Simulation summary

Formula, Space group, Case, Functional, Density of electronic states g(E) within roughly 0.4 eV on either side of the Fermi level [states/eV per atom]
KCo2In9, P6/mmm, "neutral In vacancy (10-fold site), 24-atom cell", DFT-PBE, 0.525